Task: estimate the rev-vdW-DF2 result for a single H_Si defect 3.1 Å beneath the Si-terminated (111) surface of C54-TiSi2 (axes a < b < c, H sits at the side of the vacancy, whose formation is included) (remark: this method missed its lab check on pure metals; the clean surface is partly reconstructed).
Answer: substitution energy (H taken from gaseous ½ H2, Si returned to solid Si) 1.49 eV and solute segregation energy (zero at the corresponding site 4.4 Å deep, negative where this site is more stable) -0.38 eV

Task: estimate the r²SCAN+rVV10 on rescaled rev-vdW-DF2 geometries result for Ti in place of one Co atom 0.9 Å below the Co/Si-terminated CoSi(100) surface (remark: the same calculation in rev-vdW-DF2 missed its lab check on pure metals; the slab may have a lower magnetic state; the clean slab may be magnetic).
Answer: Ti-for-Co substitutional energy E_subst (reference states: pure solid Ti, pure ferromagnetic solid Co) -0.10 eV

Task: estimate the BEEF-vdW on rescaled rev-vdW-DF2 geometries result for W in place of one Si atom in the top plane of the Si-terminated hexagonal MoSi2(10-11) surface (remark: the same calculation in rev-vdW-DF2 missed its lab check on pure metals).
Answer: substitution energy of W for Si relative to bulk W and bulk Si 2.29 eV and solute segregation energy (zero at the corresponding site 4.5 Å deep, negative where this site is more stable) -0.22 eV

Task: estimate the BEEF-vdW on rescaled rev-vdW-DF2 geometries result for C in place of one Co atom 1.9 Å below the Co/Si-terminated CoSi2(110) surface (remark: the same calculation in rev-vdW-DF2 missed its lab check on pure metals).
Answer: substitutional formation energy (C from CH4(g) − 2 H2(g), Co to ferromagnetic solid Co) 3.88 eV and solute segregation energy (zero at the corresponding site 3.8 Å deep, negative where this site is more stable) -0.38 eV

Q: What does RPBE on r²SCAN geometries give for Rh-for-Ta substitution in amorphous Ta75Si25 (mean over sites) (remark: not checked against measurements; a learned potential made the glass)?
A: The ΔE_sub, reference: bulk Rh, bulk Ta is -0.94 eV.

Q: What does r²SCAN+rVV10 on rescaled rev-vdW-DF2 geometries give for Ru in place of one Rh atom 1.8 Å below the Rh(100) surface (remark: the same calculation in rev-vdW-DF2 missed its lab check on pure metals)?
A: The substitution energy of Ru for Rh relative to bulk Ru and bulk Rh is -0.06 eV and the solute segregation energy (zero at the corresponding site 3.7 Å deep, negative where this site is more stable) is -0.14 eV.

Q: What does rev-vdW-DF2 give for Hf in place of one Cu atom 2.1 Å below the Cu(111) surface (remark: this method missed its lab check on pure metals)?
A: The substitution energy of Hf for Cu relative to bulk Hf and bulk Cu is 0.18 eV and the solute segregation energy (zero at the corresponding site 4.1 Å deep, negative where this site is more stable) is -0.10 eV.

Q: What does rev-vdW-DF2 give for substitutional As at the Ni site 4.2 Å below the Al/Ni-terminated NiAl(110) surface (remark: this method missed its lab check on pure metals)?
A: The substitution energy of As for Ni (As referenced to gas-phase AsH3 minus 3/2 H2, Ni to ferromagnetic bulk Ni) is 1.87 eV.

Task: estimate the BEEF-vdW on rescaled rev-vdW-DF2 geometries result for substitutional Ni at the Ir site 2.3 Å below the Al/Ir-terminated IrAl(110) surface (remark: the same calculation in rev-vdW-DF2 missed its lab check on pure metals).
Answer: ΔE_subst with ferromagnetic Ni(s) as source and Ir(s) as sink 0.51 eV and solute segregation energy (zero at the corresponding site 4.4 Å deep, negative where this site is more stable) -0.25 eV

Q: What does rev-vdW-DF2 give for the In_Ru defect 4.3 Å beneath the Al-terminated (100) surface of RuAl (remark: this method missed its lab check on pure metals)?
A: The E_form(In_Ru) with respect to InH3(g) − 3/2 H2(g) and solid Ru is -0.99 eV.

Q: What does rev-vdW-DF2 give for the S_Al defect 2.5 Å beneath the Al/Sc-terminated (111) surface of Al3Sc (remark: this method missed its lab check on pure metals)?
A: The incorporation energy of S in place of Al (vs. gaseous H2S less H2 for S, crystalline Al for the removed atom) is -0.45 eV and the solute segregation energy (zero at the corresponding site 4.9 Å deep, negative where this site is more stable) is -0.41 eV.

Q: What does rev-vdW-DF2 give for Cu-substituted ScSi(010) (Sc-terminated, one Sc → Cu, site depth 4.8 Å) (axes c < a < b, Cu relaxes off the site) (remark: this method missed its lab check on pure metals; run without spin, though it may be magnetic)?
A: The substitution energy of Cu for Sc relative to bulk Cu and bulk Sc is 2.67 eV.

Task: estimate the BEEF-vdW on rescaled rev-vdW-DF2 geometries result for Sb-substituted IrSi(011) (Si-terminated, one Si → Sb, site depth 4.5 Å) (axes b < a < c) (remark: the same calculation in rev-vdW-DF2 missed its lab check on pure metals; a whole plane shifted sideways, so it may depend on the slab's size).
Answer: E_form(Sb_Si) with respect to SbH3(g) − 3/2 H2(g) and solid Si 0.14 eV

Task: estimate the RPBE on rescaled rev-vdW-DF2 geometries result for C in place of one Mo atom 4.1 Å below the Si-terminated Mo3Si(110) surface (C relaxes off the site) (remark: the same calculation in rev-vdW-DF2 missed its lab check on pure metals).
Answer: substitutional defect formation energy (μ_C from gaseous CH4 minus 2 H2, μ_Mo from bulk solid Mo) 4.47 eV

Task: estimate the RPBE on rescaled rev-vdW-DF2 geometries result for B in place of one Ni atom 3.3 Å below the Ni/Si-terminated NiSi(010) surface (axes b < a < c) (remark: the same calculation in rev-vdW-DF2 missed its lab check on pure metals; metastable, as the impurity lies lower away from the site).
Answer: substitution energy of B for Ni (B referenced to gas-phase BH3 minus 3/2 H2, Ni to ferromagnetic bulk Ni) 1.89 eV and solute segregation energy (zero at the corresponding site 5.0 Å deep, negative where this site is more stable) -0.11 eV

Q: What does r²SCAN+rVV10 on rescaled rev-vdW-DF2 geometries give for a single F_Ir defect on a site 4.6 Å under the stepped (211) surface of Ir (remark: the same calculation in rev-vdW-DF2 missed its lab check on pure metals)?
A: The substitution energy of F for Ir (F referenced to gas-phase HF minus ½ H2, Ir to solid Ir) is 4.35 eV.